* melt-quenched amorphous InGaZnO4 (quench rate 270 K/ps), O atom (bonded to 2 In and 1 Ga; 2.95 Å from the defect) at an O vacancy holding two H (charge 0; as two H on metals; the missing O was bonded to 2 In and 2 Zn; nearest metals Zn at 1.8 Å, Zn at 2.0 Å, In at 2.2 Å, Ga at 3.4 Å and Ga at 3.5 Å): HSE06 on r2SCAN geometries (remark: such values missed their lab check; a learned potential made the glass; includes a lasting rearrangement of the glass) ¹⁷O quadrupole coupling C_Q (eQV_zz/h) 4.93 MHz